Within r2SCAN-D4//PBE0-D3(BJ), the gas-phase reaction AlI → Al + I (remark: not checked against measurements) is found to have a bond-breaking enthalpy at 298 K of 352.1 kJ/mol.